Task: estimate the r²SCAN+DMFT at 600 K with a fixed double counting result for cubic NbMn [Pm-3m] (remark: with mostly assumed scattering).
Answer: κe(600 K) from paramagnetic DMFT 53.9 W/m·K

Q: What does r²SCAN+U+rVV10 give for orthorhombic Cr2WO6 [Pbcn] (remark: with a line 83% as strong at 562 cm⁻¹)?
A: The ν (strongest IR line) is 646 cm⁻¹.

Task: estimate the r2SCAN result for monoclinic Ag2GaAlO4 [C2/m].
Answer: rigidity modulus 55 GPa and Young's modulus 150 GPa

Task: estimate the HSE06 result for tetragonal CuInGeSe4 [I-4] (wavelength: 228).
Answer: HSE06 refractive index at 228 nm 2.78 and birefringence Δn (λ = 228 nm, HSE06 bands) 0.509